PtNi(11-20) surface (space group P3m1), 5.3 Å film / MEAM (force field) / E_surf 2.0 J/m²